Task: estimate the DFT-LDA result for a N dopant on a S site (N_S) (site 5 of 6) in cadmium mercury zinc sulfide Cd3HgZn2S6 (space group P3m1) (site fraction 1/18) (remark: doubtful).
Answer: total spin magnetic moment of the cell 0.129 Bohr magnetons and maximum atom-resolved spin moment 0.014 Bohr magnetons

Task: estimate the rVV10 result for ordered Sn1.5Ge1.5Cl8 (space group P1).
Answer: orientationally averaged effective hole mass (harmonic average) 1.523 m_0, Voigt–Reuss–Hill shear modulus 7.11 GPa, Young's modulus (Voigt–Reuss–Hill average) 18.15 GPa, highest Gamma-point phonon wavenumber of the calculated cell 296.7 cm⁻¹, energy relative to the composition-weighted average of Sn3Cl8 and Ge3Cl8 in their P21/c forms 17.31 meV per atom and Poisson's ratio (Hill) 0.276

Task: estimate the r2SCAN meta-GGA result for a Cd dopant on a Ga site (Cd_Ga) (site 1 of 3) in indium gallium aluminum nitride InGa3Al2N6 (space group P3m1) (site fraction 1/12).
Answer: substitution energy 3.74 eV

Q: What does HISS give for a Ga dopant on an Al site (Ga_Al) in Zr2Al2Si2C5 (space group R-3m) (12.5% Ga-doped) (remark: doubtful: differences from other cells or methods may come from unequal k-meshes, smearings or other settings)?
A: The near-Fermi-level density of states (DOS, window half-width ≈ 0.4 eV) is 0.102 states/eV per atom.

Task: estimate the r2SCAN meta-GGA result for the Sr-Ga-Sn compound Sr5Ga2Sn (space group Fmmm).
Answer: near-Fermi-level density of states (DOS, window half-width ≈ 0.4 eV) 0.748 states/eV per atom

Q: What does DFT-LDA give for a Ge dopant on a Bi site (Ge_Bi) (site 2 of 2) in KNaBi2Ti4O12 (space group Amm2) (site fraction 1/4)?
A: The total spin magnetic moment of the cell is 1 Bohr magnetons and the maximum atom-resolved spin moment is 0.301 Bohr magnetons.

Task: estimate the BLYP+D3(BJ) result for silver selenate(001) (space group Fddd) (12.5-Å-thick slab).
Answer: calculated bandgap 0.88 eV

Task: estimate the r2SCAN meta-GGA result for a neutral B interstitial in La2Zn4SnGe3 (space group P-4m2) (30-atom cell).
Answer: near-Fermi-level density of states (DOS, window half-width ≈ 0.4 eV) 0.285 states/eV per atom

Q: What does r2SCAN meta-GGA give for a Bi dopant on a Si site (Bi_Si) in ordered Ge1.5Si1.5N4 (space group P-6) (site fraction 1/6) (remark: doubtful: the k-mesh, or the interpolation on it, may be too coarse)?
A: The calculated largest Eg near the Fermi energy is 0.864 eV.

Q: What does r2SCAN meta-GGA give for AlGeO3 (space group P-31m)?
A: The formation energy is -2.51 eV atom⁻¹.

Q: What does r²SCAN+D3(BJ)-ATM give for ordered Sr2.5Ca0.5Zn2(110) (space group P4/mmm) (8.2-Å-thick slab)?
A: The work function φ is 2.73 eV.

Q: What does r2SCAN meta-GGA give for a neutral vanadium antisite on the W site in tungsten vanadium tin sulfide W2VSnS8 (space group Imm2) (supercell size: 24 atoms)?
A: The near-Fermi-level density of states (DOS, window half-width ≈ 0.4 eV) is 0.318 states/eV per atom, the spin polarization P close to the Fermi level is 23.77 %, the total spin magnetic moment of the cell is 2.448 Bohr magnetons and the maximum atom-resolved spin moment is 1.221 Bohr magnetons.